DFT results

## cubic boron monoarsenide, nickel interstitial, in the lowest form on its migration path
DFT (PBEsol) results
remark: not checked against measurements
principal value of the isotropic elastic dipole tensor, P, for q = 0 (positive = expansive): 6.9 eV

## Si–Ge bond cleavage in Si(GeH<sub>3</sub>)<sub>2</sub>(OH)-GeH<sub>3</sub> (SiGe cluster model) by OH⁻ and N(CH<sub>3</sub>)<sub>4</sub>⁺ in aqueous solution, 3 further explicit waters, etchant at 1 mol/L, its parts already together, associative path
r2SCAN-D4/SMD//B3LYP-D4 results
remark: this method missed its lab check; the change with temperature is unreliable; ωB97M-V's barriers for Ge and SiGe are far above those from measured etch rates
log10(k<sub>Eyring</sub>/s⁻¹) per bond at 80 °C with 1 mol/L pre-associated etchant: 4.3

## sinoite (disilicon dinitride oxide), chromium on the silicon site, charge +1, spin 1/2, about C1 symmetry, nucleus: Cr with 1 O at 1.70 Å and 3 N at 1.75 to 1.77 Å, part of the defect and with the most spin
hybrid DFT (HSE06) results
remark: transition-metal guests' couplings missed their lab check; the orbital term is left out, and may be large
Fermi contact hyperfine coupling of ⁵³Cr: 20.1 MHz
chromium-53 anisotropic hyperfine coupling T (A∥ = a<sub>iso</sub> + 2T): -20.5 MHz

## cobalt metal (Co) (Fm-3m, no. 225), H_i-O_i defect pair, 108-site supercell, 5.00 Å apart, sharing no host neighbours, H beside 6 Co, O beside 6 Co
DFT (r2SCAN) results
remark: not checked against measurements; r2SCAN overstates cobalt's moment
binding energy of the complex (positive if association is favoured): -0.010 eV

## gas-phase reaction SiF(CH<sub>3</sub>)<sub>2</sub>(N(CH<sub>3</sub>)<sub>2</sub>) + HF = SiF<sub>2</sub>(CH<sub>3</sub>)(N(CH<sub>3</sub>)<sub>2</sub>) + CH<sub>4</sub>
r2SCAN-D4//ωB97X-D3(BJ) results
enthalpy of reaction at 298 K: -163.1 kJ mol⁻¹

## reactant complex of the gas-phase ligand exchange TaCp(CO)4 + AlH3 → TaH(CO)4 + AlH2Cp, singlet
ωB97M-V//ωB97X-D3(BJ) results
remark: not checked against measurements
enthalpy relative to the separated reactants at 298 K: -40.7 kJ mol⁻¹

## reaction [RuI(H<sub>2</sub>O)<sub>5</sub>]²⁺(aq) + I⁻(aq) ⇌ [RuI<sub>2</sub>(H<sub>2</sub>O)<sub>4</sub>]⁺(aq) + H<sub>2</sub>O
ωB97M-V/C-PCM//B3LYP-D4 with no outer waters results
remark: the same calculation in ωB97M-V/SMD missed its lab check
common logarithm of the equilibrium binding constant at 25 °C: 11.5

## Pd_6 cluster on a 1T-HfS<sub>2</sub> monolayer, lowest heaped or upright form
r2SCAN+rVV10 results
shortest Pd-Pd internuclear distance in the cluster: 2.72 Å
closest contact with a surface S atom: 2.20 Å
q<sub>B</sub>(cluster): 0.02 e
sum of the Hirshfeld spin moments of the cluster atoms: 0.0 μB
cluster–support adhesion energy, E<sub>adh</sub> (gas-phase cluster fixed in the adsorbed geometry as reference, positive for binding): 10.14 eV

## Mo(N(CH3)2)4 adsorbed on Mo(110) precovered with 9.1 CO per nm², 1.75 nm² cell
r2SCAN+rVV10//rev-vdW-DF2 results
remark: the same calculation in rev-vdW-DF2 missed its lab check on clean surfaces
surface binding energy of the adsorbate, E<sub>b</sub> (negative if bound): -3.01 eV

## fluorinated anatase TiO<sub>2</sub> (101) surface bearing 5.2 terminal F/nm² and 5.2 bridging F/nm², after 3.4 O/nm² were each substituted by 2 F, removal of one surface atom as TiF4(g), 1.16 nm² cell
r2SCAN+rVV10 results
remark: not checked against measurements; a rebuilt layer, which a real surface needn't reach; an upper bound
removal energy at the easiest site found, with any ligands taken from the surface: 1.85 eV

## bixbyite In2O3 (Ia-3), Tc on In's site, on the In site with 6 O neighbours at a mean 2.19 Å, net spin 1 μB at charge +3 and 2 μB at charge +2
HISS results
remark: such values missed their lab check
vertical optical emission energy, conduction band to defect, charge +3 before capture: 1.40 eV

## reaction Ir(MeCp)(cod)* → Ir(cyclo[C(CH2)CHCHCHCH])(cod)* + H* on Ir(111) precovered with 5.0 O per nm², 1.61 nm² cell, cod: 1,5-cyclooctadiene
rev-vdW-DF2 results
C-H bond length in the transition state (breaking bond): 1.47 Å
magnitude of the TS imaginary frequency with the slab atoms held fixed: 834 1/cm
Q<sub>ads</sub>^TS (Bader, net): 0.42 e
ZPE correction to the forward barrier: -0.12 eV

## α-AlF3(01-12) with one added AlF3 unit, reaction Al* + 3 F* + 2 CH3CN(g) → AlF3(CH3CN)2(g) at the added Al atom (originally bonded to 5 F), 1.92 nm² cell
rev-vdW-DF2//r2SCAN+rVV10 results
remark: not checked against measurements
overall reaction energy, normalised to the number of atoms removed: 1.13 eV

## YF<sub>3</sub>(010) slab, ligand transfer F* + TiCl4 → Cl* + TiFCl3, which hands Cl to a top Y atom (originally bonded to 8 F), 1.66 nm² cell
ωB97M-V//r2SCAN+rVV10 results
remark: r2SCAN+rVV10 missed its lab check on barriers; a higher saddle may lie on the way; a lower path may exist; a more strongly bound state lies off this path; the saddle may be that of another motion
overall activation barrier including product desorption (maximum energy increase from any state to a subsequent one): 1.08 eV

## the aqueous oxidation of the Si-Si bond of SiH(OSiH3)(SiH3)-SiH3 (a cluster model of silicon's native oxide) by H2O2 with HCl, 3 further explicit waters, etchant at 1 mol/L, its parts already together, one-step oxidation
ωB97M-V/C-PCM//B3LYP-D4 results
remark: this method missed its lab check; the change with temperature is unreliable
log10(k<sub>Eyring</sub>/s⁻¹) per bond at 80 °C with 1 mol/L pre-associated etchant: -6.3

## germanium (Ge), gallium–vacancy pair (Ga<sub>Ge</sub>–Vac<sub>Ge</sub>), at the measured lattice, charge 0, spin 1/2, about Cs symmetry, nucleus: Ge with 4 Ge at 2.45 to 2.47 Å, 4.15 Å from the atom with the most spin
r2SCAN on HSE06 geometries results
remark: sensitive to the k-mesh
∫(ρ↑ − ρ↓) dV over the atom's Voronoi cell: 0.034 electrons